DFT results

## AlN(0001) with OH (θ = 3/4) and H2O (θ = 1/4) coadsorbed on separate top-layer Al atoms, Si atom (bonded to 2 H and 2 Cl, and to O of the surface) of intact adsorbed SiH2Cl2, surface coverage 1.00 nm⁻²
PBEsol ΔSCF on r2SCAN+rVV10 geometries results
remark: its lab check passed, but had no case like this; the slab has an unscreened polarization field; the surface is metastable, as it has a lower form; the slab's own field lowers the top's lines by roughly 0.55 eV against the substrate's; at best metastable, as a reacted form is lower; a bond of the surface opens
core-level Si 2p3/2 binding energy (from the vacuum level of the adsorbate-free surface, calibrated to one measured line): 106.24 eV

## α-cristobalite SiO2(101) slab with single (Q3) silanols at a coverage of 4.9 nm⁻², Si atom (in C3H9O4Si; bonded to H and 2 O, and to O of the surface) of the adsorbed product of the step O-SiHMe(OEt)* + O3 → O-SiH(OEt)(OOOMe)* (earlier: SiHMe(OEt)2 binds at O-H and loses OEt as EtOH), surface coverage 0.61 nm⁻²
PBEsol ΔSCF on r2SCAN+rVV10 geometries results
remark: its lab check passed, but had no case like this; the product may have lower forms
core-level Si 2p3/2 binding energy (from the vacuum level of the adsorbate-free surface, calibrated to one measured line): 107.85 eV
core-level Si 2p3/2 binding-energy shift (relative to the substrate's own line): -0.55 eV